DFT results

Crystal & Symmetry & Case & Method & Electron affinity χ [eV] \\
\hline
Ga$_2$InP$_2$As(010) surface & Imm2, orthorhombic & 18.0 Å thick film & r2SCAN & 4.35 \\
GeO2 & - & (001) film, about 7 Å thick, with Si for the outermost Ge & PBE & 6.99 \\